Calculated properties

sX-LDA predicts that the (001) facet of NaBH4 (space group P4_2/nmc) (film 11.6 angstroms in thickness) has a theoretical band gap Eg of 6.60 eV. DFT-r2SCAN gives the (100) facet of La3Fe2N3P2 (space group I4/mmm) (film 5.6 angstroms in thickness) a mean nearest-neighbor separation of 2.075 angstrom and a shortest interatomic distance of 1.674 angstrom. DFT-r2SCAN predicts that Ga on the In site in Mg2HfIn (space group P4/mmm) (on 1 of 8 sublattice sites) has an energy of substitution of -0.11 eV. OFR2 gives a neutral Nb-on-Pd antisite in NbPt5Pd2 (space group I4/mmm) (pure-element reservoirs, 32-atom supercell) (remark: doubtful: it includes the strain energy of another functional's geometry) a defect formation enthalpy ΔHf of -2.06 eV. PBEsol+DMFT gives Ta4Fe15NiRh4 (space group R3m) a max. long-lived d moment (PM state) of 1.221 μB and a highest instantaneous on-site magnetic moment of the d electrons of 2.088 μB. HSEsol predicts that the (11-20) facet of HfTe (space group P-6m2) (film 9.2 angstroms in thickness) has a near-Fermi-level density of states (DOS, window half-width ≈ 0.2 eV) of 0.390 states/eV per atom. DFT-PBEsol gives CsRbCaCl4 (space group I4mm) a C13 of 9.89 GPa, a C33 of 39.88 GPa, a C44 of 3.65 GPa, a Poisson's ratio from the Hill-averaged bulk and shear moduli of 0.327, a polycrystalline P-wave velocity of 3.305 km s⁻¹ and a polycrystalline shear wave velocity of 1.676 km s⁻¹. DFT-HSE06 predicts that In2Al4AsPSb4 (space group Cm) has a heat of formation of -0.27 eV atom⁻¹. DFT-PBEsol predicts that Ir6SnGe (space group I-42m) has an average volume per atom of 14.8 Å³ per atom. PET-MAD-S 1.6 (machine-learned potential) predicts that Bi on the Po site in La4PoTe3 (space group Pm-3m) (on 1 of 4 sublattice sites) has an energy of substitution of 0.09 eV. PET-MAD-S 1.6 (machine-learned potential) gives a neutral S-on-Re antisite (next to 6 S) in MoReS3Se (space group Cm) (pure-element reservoirs, 24-atom supercell) (remark: doubtful: it includes the strain energy of another functional's geometry) a defect formation enthalpy ΔHf of 3.78 eV. MACE-MPA-0 (machine-learned potential) gives SrGaBi (space group Pnma) (remark: without LO-TO splitting) a highest optical phonon frequency at Γ of 162 cm⁻¹.